Simulation summary

vdW-DF3-opt1 run on Ag (Fm-3m), substitutional aluminum dopant, 1 of 27 replaced (remark: doubtful: it includes the strain energy of another functional's geometry) finished: substitution energy E_sub = -0.2 eV
r²SCAN run on CrRh3 (Pm-3m), ruthenium substituting for rhodium, 1 of 24 replaced (remark: doubtful) finished: substitution energy E_sub = 0.3 eV
HSE06 run on Mg3ZnO4 (Imm2), cadmium substituting for zinc, 1 of 4 replaced (remark: doubtful: it includes the strain energy of another functional's geometry) finished: substitution energy E_sub = 1.5 eV
HSE06 run on Y5SnS4 (I4/m), selenium substituting for sulfur, 1 of 12 replaced finished: substitution energy E_sub = 0.3 eV
optB86b-vdW run on Sb2Se2Te (R3m), zirconium substituting for antimony (next to 6 Se), 1 of 14 replaced (remark: doubtful: it includes the strain energy of another functional's geometry) finished: substitution energy E_sub = -2.4 eV
r²SCAN run on CdGa2O4 (Ama2), fluorine substituting for oxygen (site 1 of 3), 1 of 24 replaced finished: substitution energy E_sub = -0.2 eV
HSE06 run on LaAuSTe (Pbcm), iodine substituting for sulfur, 1 of 8 replaced (remark: doubtful: it includes the strain energy of another functional's geometry) finished: substitution energy E_sub = 1.7 eV
r²SCAN run on Y2Ir4NiGa3 (C222), gold substituting for iridium (site 1 of 3), 1 of 12 replaced finished: substitution energy E_sub = 0.1 eV
MS1 run on La5Ge2Te (Fmmm), bismuth substituting for germanium (site 2 of 2), 1 of 8 replaced (remark: doubtful: it includes the strain energy of another functional's geometry) finished: substitution energy E_sub = 0.0 eV
SG4 run on In5AlP4As2 (Pm), selenium substituting for phosphorus (site 3 of 4), 1 of 16 replaced (remark: doubtful: it includes the strain energy of another functional's geometry) finished: substitution energy E_sub = 0.0 eV
LDA run on pyrite-type PbO2, indium substituting for lead, 1 of 8 replaced (remark: doubtful: the pseudopotential, basis or grid may have caused an error) finished: substitution energy E_sub = -0.1 eV
rVV10 run on LaH6P3O12 (P3), As substituting for P, 1 in 9 (remark: doubtful: it includes the strain energy of another functional's geometry) finished: substitution energy E_sub = 4.0 eV
vdW-DF3-opt1 run on ZrTi2H4 (Fd-3m), tungsten substituting for titanium, 1 of 16 replaced (remark: doubtful: it includes the strain energy of another functional's geometry) finished: substitution energy E_sub = 1.3 eV
WC run on ScPdGa4 (P21/m), lead substituting for gallium (10-fold site), 1 of 16 replaced (remark: doubtful: it includes the strain energy of another functional's geometry) finished: substitution energy E_sub = 0.8 eV
LDA run on V5S4 (I4/m), C substituting for S, 1 in 12 (remark: doubtful: it includes the strain energy of another functional's geometry) finished: substitution energy E_sub = 2.6 eV
r²SCAN+rVV10 run on Y2Pd5Cu5 (Pmmm), nickel substituting for palladium (next to 4 Cu, 5 Pd and 3 Y), 1 of 10 replaced finished: substitution energy E_sub = 0.7 eV
HSE06 run on NiAs-type AlAs, chromium substituting for aluminum, 1 of 18 replaced (remark: doubtful: it includes the strain energy of another functional's geometry) finished: substitution energy E_sub = -0.2 eV
r²SCAN+D3(BJ) run on Hg4SSe3 (Pmn21), As substituting for Se (site 1 of 2), 1 in 12 finished: substitution energy E_sub = 1.4 eV
MACE-MPA-0 (machine-learned potential) run on MgZn5Te6 (P3m1), antimony substituting for tellurium (site 5 of 6), 1 of 18 replaced finished: substitution energy E_sub = 1.4 eV
r²SCAN run on Hf2Pd3In (P-3m1), magnesium substituting for indium, 1 of 6 replaced finished: substitution energy E_sub = 0.1 eV
r²SCAN run on Sc4PtAu2Zn (R-3m), Cu substituting for Pt, 1 in 4 finished: substitution energy E_sub = 2.2 eV
LDA run on LiLuS2 (R-3m), arsenic substituting for sulfur, 1 of 14 replaced (remark: doubtful: it includes the strain energy of another functional's geometry) finished: substitution energy E_sub = 3.5 eV
r²SCAN run on Pd2InGa (P4/mmm), Cd substituting for In, 1 in 8 finished: substitution energy E_sub = -0.1 eV
HSE06 run on Y8Ge5Sn (I-4), As substituting for Ge (site 1 of 2), 1 in 10 finished: substitution energy E_sub = -1.0 eV